HSE06 on r²SCAN geometries run on amorphous In-Ga-Zn-O (In:Ga:Zn = 10:1:1), In atom (bonded to 5 O at 2.07 to 2.28 Å), pristine, quenched model 5 (remark: such values missed their lab check, which had only other elements; a learned potential made the glass) finished: ¹¹⁵In NQCC (C_Q) = 280 MHz
r2SCAN run on amorphous ternary oxide containing indium and gallium in a mole ratio of 1 to 1, In atom (bonded to 5 O; 3.71 Å from the defect) at an O vacancy (charge +2; the missing O was bonded to 1 In and 2 Ga; nearest metals Ga at 1.8 Å, In at 1.9 Å, Ga at 2.9 Å, Ga at 3.2 Å and In at 3.7 Å) (remark: such values missed their lab check, which had only other elements; a learned potential made the glass) finished: ¹¹⁵In NQCC (C_Q) = 161 MHz, asymmetry parameter η of the electric field gradient tensor = 0.44
r2SCAN run on amorphous ternary oxide containing indium and zinc in a mole ratio of 5 to 1, In atom (bonded to 5 O; 3.70 Å from the defect) at an O vacancy (charge +2; the missing O was bonded to 3 In; nearest metals In at 2.3 Å, In at 2.4 Å, In at 2.4 Å, In at 3.2 Å and In at 3.5 Å) (remark: such values missed their lab check, which had only other elements; a learned potential made the glass) finished: ¹¹⁵In NQCC (C_Q) = 205 MHz, asymmetry parameter η of the electric field gradient tensor = 0.29
r2SCAN run on amorphous ternary oxide containing indium and gallium in a mole ratio of 2 to 1, In atom (bonded to 6 O at 2.13 to 2.25 Å) (the higher in coupling of 2 such), pristine, quenched model 4 (remark: such values missed their lab check, which had only other elements; a learned potential made the glass; the sign means little, as η is near 1) finished: ¹¹⁵In NQCC (C_Q) = 60 MHz, asymmetry parameter η of the electric field gradient tensor = 0.96
HSE06 on r²SCAN geometries run on amorphous In-Ga oxide (In:Ga = 3:1), In atom (with a share of the trapped electrons; neighbours O at 2.24, 2.25, 2.30 and 2.33 Å; nearest metal In at 3.01 Å; 1.65 Å from the defect) at an O vacancy (charge 0; the missing O was bonded to 3 In and 1 Ga; nearest metals In at 1.7 Å, In at 2.0 Å, Ga at 2.4 Å, In at 2.7 Å and In at 3.6 Å) (remark: such values missed their lab check, which had only other elements; a learned potential made the glass) finished: ¹¹⁵In NQCC (C_Q) = -226 MHz, asymmetry parameter η of the electric field gradient tensor = 0.29
r2SCAN run on amorphous In-Ga-Zn-O (In:Ga:Zn = 3:2:1), In atom (bonded to 6 O; 2.50 Å from the defect) at interstitial H (charge +1; as a hydroxyl; nearest metals In at 2.5 Å, In at 2.5 Å, In at 2.6 Å, In at 3.1 Å and Ga at 3.3 Å) (remark: such values missed their lab check, which had only other elements; a learned potential made the glass) finished: ¹¹⁵In NQCC (C_Q) = 274 MHz, asymmetry parameter η of the electric field gradient tensor = 0.27
HSE06 on r²SCAN geometries run on amorphous ternary oxide containing indium and zinc in a mole ratio of 2 to 1, In atom (bonded to 5 O; 3.22 Å from the defect) at an O vacancy with one H 2.8 Å away (charge -1; as H on metal; the missing O was bonded to 3 In; the metals nearest to the vacant site are In at 1.4 Å, Zn at 2.0 Å, Zn at 2.4 Å, In at 2.5 Å and Zn at 3.2 Å) (remark: such values missed their lab check, which had only other elements; a learned potential made the glass; the structure isn't a minimum in HSE06; it may ionize in a larger cell; metals trap two of the electrons, and in HSE06 such forms are almost never as stable as charge +1) finished: ¹¹⁵In NQCC (C_Q) = -165 MHz
LAK on r²SCAN geometries run on amorphous In-Ga-Zn-O (In:Ga:Zn = 3:1:1), In atom (bonded to 5 O and 1 H; to 5 O without the defect; 2.25 Å from the defect) at an O vacancy with one H 2.9 Å away (charge -1; as H on metal; the missing O was bonded to 2 In, 1 Ga and 1 Zn; the metals nearest to the vacant site are Ga at 1.4 Å, In at 2.0 Å, In at 2.2 Å, Zn at 2.4 Å and Ga at 3.2 Å) (remark: such values missed their lab check, which had only other elements; a learned potential made the glass; the structure isn't a minimum in HSE06; it may ionize in a larger cell; metals trap two of the electrons, and in HSE06 such forms are almost never as stable as charge +1; the sign means little, as η is near 1) finished: ¹¹⁵In NQCC (C_Q) = 244 MHz